First-principles data

Compound & System & Method & Remark & ⟨ICOHP⟩ of Cl–Ta bonds for an added Cl atom bound to 2 Ta with at least one of them over 0.6 Å higher than itself [eV] & Mean Cl–Ta bond index ICOBI for added Cl located more than 0.6 Å below the topmost of its 2 bonded Ta \\
\hline
initially bare cubic TaN(100), after replacing 5.2 N per nm² by 3 Cl each & 0.77 nm² cell & r2SCAN+rVV10 & a rebuilt layer, which a real surface needn't reach; from a provisional projection; r2SCAN+rVV10's magnetism here may be an artefact; the slab may be too thin; the starting surface has a lower form & -3.53 & 0.47 \\